gaseous FeCpEt(CO)2⁻, doublet, anion of: dicarbonyl(cyclopentadienyl)(ethyl)iron by PBE0-D3(BJ)//ωB97X-D3(BJ) -> relative electronic energy of the quartet state (doublet = 0) 0.21 eV